DFT results

We ran transition-state theory on r2SCAN+rVV10 on the reaction O-ZnMe* + NH3 → O-Zn(NH2)* + CH4 (co-reactant's ligand exchange; following O-H* + ZnMe2 → O-ZnMe* + CH4; the grafted Zn is bonded to one O of the surface) on α-cristobalite SiO₂(101) with a single-silanol surface concentration of 4.9 × 10¹⁴ cm⁻² (cell area 1.63 nm²) (remark: this method missed its lab check on barriers) and found that its log10(k/s⁻¹) from the adsorbed state at 400 °C is 5.3.